Computed values

ωB97M-V//ωB97X-D3(BJ) run on gas-phase reaction W(NH2)⁻ → W + NH2⁻ (remark: not checked against measurements; includes a large, rough spin-orbit shift; a ground state's spin is unsure) finished: 0 K dissociation energy = 3.82 eV
ωB97M-V//ωB97X-D3(BJ) run on gas-phase dissociation Zn(SiMe3)⁻ → Zn + SiMe3⁻ (remark: not checked against measurements) finished: 0 K dissociation energy = 0.53 eV
ωB97M-V//ωB97X-D3(BJ) run on gas-phase dissociation Si(NEt2)(OMe)3⁺ → Si(OMe)3⁺ + NEt2 (remark: not checked against measurements) finished: 0 K dissociation energy = 2.85 eV